* AlAs (aluminum arsenide) in F$\bar{4}$3m, No. 216, recoiling As atom, T = 0 K, N = 144 atoms, CN = 4 (Al), PKA direction [-0.08 -1 -0.75], 33° off the PKA→Al bond vector, impact parameter b = 0.6 Å to As 4.0 Å ahead: r²SCAN molecular dynamics greatest kinetic energy of any other atom (after a recoil of 51.4 eV) 17.3 eV